(010) Cd4 Hg1 Te5 surface (Cm), 4.6 Å film | PBEsol | E_vac − E_VBM: 5.30 eV
As2 Ge2 Sr1 (R-3m), sheet, 3 layers | HSEsol | calculated band gap: 0.26 eV
B2 Ir2 Sr1 (Fddd), C at the B position (CB), 1 in 12 | r2SCAN+SOC (remark: doubtful: it includes the strain energy of another functional's geometry) | substitution energy: 1.65 eV
CuGa2AsS2 (I-4m2), In substituting for Ga, 1 in 10 | GAM | optical absorption threshold at 10 per micron: 1.850 eV | R at 589 nm: 27.13 % | optical constant n at 589 nm: 3.103 | extinction coefficient κ (λ = 589 nm): 0.447 | optical constant n at 193 nm: 1.874 | extinction coefficient κ (λ = 193 nm): 2.547
Cs1 K1 S1 Sr2 Te2 (Cm) | PET-MAD-S 1.6 (machine-learned potential) | compression modulus: 21 GPa
Ca3 N1 Zn1 (Pm-3m), P at the N position (PN), 1 in 8 | PBEsol | density of electronic states g(E) within roughly 0.4 eV on either side of the Fermi level: 0.670 states/eV per atom
Al1 Ge4 Hf2 (P-4m2), Zn at the Al position (ZnAl), 12.5% Zn | PBEsol | density of electronic states g(E) within roughly 0.4 eV on either side of the Fermi level: 0.268 states/eV per atom
(010) Br1 I1 Li2 surface (Cm), 10.8 Å film | LDA | calculated lowest direct bandgap: 4.462 eV
(11-20) P1 Sb1 Zr2 surface (P63/mmc), 3.8 Å film | r²SCAN | E_vac − E_F: 4.63 eV
As1 In2 N1 (P1), neutral In-site vacancy (VIn) (site 6 of 6), 24-atom cell | SOGGA11 (remark: doubtful: the moment doesn't fit the electron count, so bands are partly filled on this k-mesh) | net spin magnetisation per cell: 1.988 Bohr magnetons | largest on-site spin moment: 0.448 Bohr magnetons
Ba1 Sr1 (P63/mmc), neutral N interstitial (N_i), 36-atom cell | r2SCAN+SOC | density of electronic states g(E) within roughly 0.4 eV on either side of the Fermi level: 1.409 states/eV per atom
Zr2Si (I4/mcm), Na substituting for Si, 25% Na | LDA | density of electronic states g(E) within roughly 0.4 eV on either side of the Fermi level: 0.802 states/eV per atom
C2 Ge6 Si7 Sn1 (Imm2), neutral antisite Sn on the Si sublattice (SnSi) (next to 2 C and 2 Ge), 32-atom cell, from the pure elements | HSE06 (remark: doubtful: it includes the strain energy of another functional's geometry) | formation energy: -0.67 eV
(100) Ba2 Cd1 P2 surface (Cmc21), 6.7 Å film | optPBE-vdW | E_vac − E_VBM: 3.56 eV
C1 O2 Ti6 (Pnnm), neutral C interstitial (C_i), 36-atom cell | PBEsol (remark: doubtful: a label or description may not fit the structure that was computed) | density of electronic states g(E) within roughly 0.4 eV on either side of the Fermi level: 0.685 states/eV per atom
Se1 Ta2 (P4/nmm), Lu at the Ta position (LuTa) (14-fold site), 1 in 16 | r2SCAN+D3(BJ) | unit cell dimension a: 3.373 Å | lattice constant c: 9.970 Å | mean dopant-site bond length (CN = 14): 3.064 Å | lattice volume change on a per-atom basis: 1.171 %
Se1 Te3 Zn4 (P3m1), neutral Zn interstitial (Zn_i), 32-atom cell, from the pure elements | PBEsol | formation energy: 1.80 eV
(11-20) As2 Hf1 Mg1 surface (R3m), 7.6 Å film | r2SCAN+SOC | EA: 4.16 eV
(110) Hf1 Ir1 Sn1 surface (F-43m), 4.5 Å film | r²SCAN | surface energy γ: 1.69 J/m2
As3 Nb4 P3 Ta2 (Cm), O at the P position (OP) (next to 5 Nb and 1 Ta), 1 in 9 | optB88-vdW | density of electronic states g(E) within roughly 0.4 eV on either side of the Fermi level: 0.290 states/eV per atom
(111) Cu2 P1 surface (Fm-3m), 6.2 Å film | HSE06 | E_vac − E_F: 5.40 eV
Ag1 Au1 Cs2 Te2 (P-6m2), Sr at the Cs position (SrCs), 1 in 8 | MACE-MPA-0 (machine-learned potential) | substitution energy: -0.37 eV
As1 Cd1 In1 S1 (R3m) | HISS | calculated lowest direct bandgap: 1.196 eV | directional harmonic mean hole mass ⟨1/m_h*⟩⁻¹: 0.174 m_0
La4BiAs2Te (P2/m), neutral Bi vacancy, 32-atom cell | AM05 | density of electronic states g(E) within roughly 0.4 eV on either side of the Fermi level: 0.481 states/eV per atom